DFT results

Q: What does r2SCAN give for Ti$_5$InBi$_2$ in I4/mcm, #140 (remark: metallic, and in good metals electrons carry most of the heat)?
A: The bulk over shear modulus is 1.99, the longitudinal sound speed is 4.74 km/s, the transverse sound speed is 2.60 km/s, the mean sound speed is 2.90 km/s, the Debye temperature is 321 K and the minimum lattice thermal conductivity is 0.76 W/(m K).

Q: What does r2SCAN give for MoNi$_4$Ru in C2/m, #12?
A: The field gradient Vzz (Mo) is -0.83 ×10²¹ V/m², the field gradient's asymmetry (Mo) is 0.78, the quadrupole coupling size (Mo) is 0.443 MHz, the highest NQR line (Mo) is 0.122 MHz, the field gradient Vzz (Ru) is -1.99 ×10²¹ V/m² and the field gradient's asymmetry (Ru) is 0.68.

Task: estimate the r2SCAN result for CeAcTaN$_4$ in Cmcm, #63.
Answer: volume 15.3 Å³/atom

Task: estimate the r2SCAN+rVV10 result for C$_6$H$_3$B$_3$F$_9$K$_3$ in P$\bar{1}$, #2.
Answer: electron mass (at 18° from [101]) 12 m_e, electron mass (at 13° from [11−1]) 24 m_e and electron mass (at 25° from [1−10]) 36 m_e

Q: What does r2SCAN give for Sr$_2$CaPd$_2$Pt$_7$ in R$\bar{3}$m, #166?
A: The absorption of a small sphere in water (400 to 700 nm) is 19 μm²/μm³ and the absorption of a small sphere in water (700 to 1350 nm) is 4.2 μm²/μm³.

Q: What does r2SCAN give for La$_3$Mg$_3$PtAu$_2$ in P$\bar{6}$2m, #189?
A: The states at the Fermi level per eV per atom of its element (La 5d) is 1.33, the states at the Fermi level per eV per atom of its element (La 4f) is 0.17, the states at the Fermi level per eV per atom of its element (Pt 5d) is 0.16 and the states at the Fermi level per eV per atom of its element (Au 5d) is 0.060.

Task: estimate the r2SCAN+rVV10 result for Rb3SbS3 in P213.
Answer: shear modulus 8.6 GPa, Young's modulus 22.0 GPa, Poisson ratio 0.29, density 3.38 g/cm³, hydrostatic bulk modulus 17.2 GPa and universal anisotropy index 0.00

Q: What does r2SCAN+rVV10 shifted to the HSE06 gap give for C$_{15}$H$_{14}$BrNO$_4$ in P1, #1?
A: The refractive index at long wavelengths is 1.71, the electronic permittivity is 2.92, the refractive index at 589 nm is 1.74, the birefringence at long wavelengths is 0.180, the birefringence at 589 nm is 0.197 and the Abbe number is 39.